First-principles data

Compound, Symmetry, Functional, Result, observed
La5AsTe5, C2/m, DFT-HSE06, computed band gap 0.00 eV, -
Ga3Pd5, Cmmm, DFT-r2SCAN, bulk modulus 165 GPa, -
Ge2S3I2, P-3, r2SCAN+rVV10, energy above hull 7 meV/atom; cohesive energy 3.25 eV/atom; density 3.60 g/cm³; formation energy with spin-orbit coupling -0.352 eV/atom, Ge2S3I2 (trigonal): density 3.54 g/cm³ (calculated from X-ray cell)
C18H18Bi2Br6S4, P-1, r2SCAN+rVV10, mean electron effective mass 1.50 m_e, -
Hf4ZrZn, P4/mmm, DFT-r2SCAN, formation energy -0.06 eV/atom, -
Al3TiSc5, P6_3/mcm, DFT-r2SCAN, log moment slope with log volume 0.84; hydrostatic bulk modulus 76.2 GPa, -
Na2SmTbSe4, P2/m, r2SCAN+rVV10, distance to the next valence band 0.00 eV, -
NpO2, Fm-3m, r2SCAN+U, energy above hull 0.0 meV/atom; density 11.11 g/cm³, "density 11.1 g/cm³ (cubic, 298 K)"
Ga3Zn4PdSr2, P-4m2, DFT-r2SCAN, states at the Fermi level 0.36 per eV per atom, -
V6Fe4Cu3O24, P1, r2SCAN+U, elastic constant (C24) 3.9 GPa; elastic constant (C25) -6.5 GPa; elastic constant (C26) 0.6 GPa; elastic constant (C34) -5.5 GPa; elastic constant (C35) -6.6 GPa; elastic constant (C36) 1.3 GPa, -
K3BF6, Cmc2_1, DFT-r2SCAN, hole mass (along c) 36 m_e, -
Mg2Pt2In, P4/mbm, DFT-r2SCAN, states at Fermi level with spin-orbit coupling 0.25 per eV per atom, -